{"compound": "(110) N1 V1 surface", "space_group": "#109", "system": "4.7 Å film", "method": "r2SCAN+rVV10", "γ_surf [J m⁻²]": 3.66}